DFT results

AlVO4 in Fd-3m was studied in r2SCAN+D3(BJ)-ATM, where its lowest optical phonon at the zone centre (negative if imaginary) equals 154.0 cm⁻¹, its mean electronic relative permittivity equals 4.024, its long-wavelength refractive index (mean over directions) equals 2.006 and its birefringence (extraordinary less ordinary index) equals 0.000.